Simulation summary

formula  symmetry  system  theory  remark  result
Ni$_{4}$ZnZr  F$\bar{4}$3m  Zn$_{Ni}^{0}$ defect, 24-atom supercell, elemental reference states  PBEsol  -  energy of formation 0.38 eV
BiSbTe3  R3m  sheet, 1 layer  r²SCAN+rVV10  doubtful  ionization energy 5.29 eV